[r2SCAN+rVV10] La6In2NF (Fm-3m): D(E_F) = 0.58 per eV per atom
[r2SCAN meta-GGA] LaRh6Si4 (P-6m2): D(E_F) = 0.31 per eV per atom
[r2SCAN meta-GGA] Ta3Nb3Ir2 (R32): D(E_F) = 0.40 per eV per atom
[r2SCAN meta-GGA] Sr3Ag7In2 (R-3m): D(E_F) = 0.52 per eV per atom
[r2SCAN meta-GGA] Zn2MgCa5 (I4/mcm): D(E_F) = 0.88 per eV per atom
[r2SCAN meta-GGA] NiIr5Ga4 (P4/mmm): D(E_F) = 0.33 per eV per atom
[r2SCAN meta-GGA] CuFeAlSe4 (P4122): D(E_F) = 0.16 per eV per atom
[r2SCAN meta-GGA] Ti4Ta3 (P21/m): D(E_F) = 1.17 per eV per atom
[r2SCAN meta-GGA] Cu2CaBa2 (P4/mbm): D(E_F) = 0.58 per eV per atom
[r2SCAN+rVV10] tin antimonide (SnSb) (I4mm): D(E_F) = 0.31 per eV per atom
[r2SCAN meta-GGA] Sc4W2Ge3C3 (C2/c): D(E_F) = 0.29 per eV per atom
[r2SCAN meta-GGA] SnRh6Nb (P4/mmm): D(E_F) = 0.54 per eV per atom
[r2SCAN meta-GGA] Mn3NbTa2 (P4/mmm): D(E_F) = 0.25 per eV per atom
[r2SCAN+rVV10] Nb4PTe4 (Pbam): D(E_F) = 0.30 per eV per atom
[r2SCAN meta-GGA] Ga2Fe2V3 (R-3m): D(E_F) = 0.54 per eV per atom
[r2SCAN meta-GGA] Co5B2P (I4/mcm): D(E_F) = 0.47 per eV per atom
[r2SCAN meta-GGA] Ga3Ir2Hf3 (P-62m): D(E_F) = 0.34 per eV per atom
[r2SCAN meta-GGA] Ni3MgLa2As4 (P-4m2): D(E_F) = 0.38 per eV per atom
[r2SCAN meta-GGA] Ir2Co7Fe (P-1): D(E_F) = 0.66 per eV per atom
[r2SCAN meta-GGA] La5Ga2Sb (I4/mcm): D(E_F) = 0.77 per eV per atom
[r2SCAN meta-GGA] FeZnAl2 (P4/mmm): D(E_F) = 0.26 per eV per atom
[r2SCAN+rVV10] Ba4PI3 (Cmmm): D(E_F) = 0.40 per eV per atom
[r2SCAN meta-GGA] TiPd6Cu5 (Cmmm): D(E_F) = 0.34 per eV per atom
[r2SCAN meta-GGA] Ni6B2P (Immm): D(E_F) = 0.47 per eV per atom